Simulation summary

HSE06+D3(BJ) run on V_O near the amorphous-Al2O3/SnO(001) interface, in SnO, 7.6 Å from interface 2, bonded to 4 Sn atoms (remark: one site in one model; one charge is only metastable; not converged with the cell's size; this method missed its lab check) finished: defect level above the SnO VBM for a change of charge from +2 to +1 with atoms frozen in the initial-state geometry = 0.31 eV, lattice relaxation energy following the vertical +2 → +1 transition = 0.57 eV, defect level above the SnO VBM for a change of charge from +1 to +2 with atoms frozen in the initial-state geometry = -0.69 eV, lattice relaxation energy following the vertical +1 → +2 transition = 0.44 eV, ΔQ between the relaxed geometries of charge states +2 and +1 = 5.9 amu^½ Å